Computed values

ωB97X-D3(BJ) predicts that the insertion reaction SiH(CH3)3 + SiH2 → CH3Si(CH3)2SiH3 in the gas phase has a Hirshfeld charge on the less positive Si at the reaction site in the product of 0.17 e and a Hirshfeld charge on the more positive Si at the reaction site in the product of 0.29 e.

ωB97X-D3(BJ) gives the gas-phase reaction Si(CH3)3(OCH3) + cyclo[OSiH2OSiH2] → Si(CH3)3(OSiH2OSiH2OCH3) (second reactant: a molecular model of a siloxane ring of two Si; surface modeled: silica) a Hirshfeld charge on the less positive Si at the reaction site in the product of 0.45 e and a Hirshfeld charge on the more positive Si at the reaction site in the product of 0.47 e.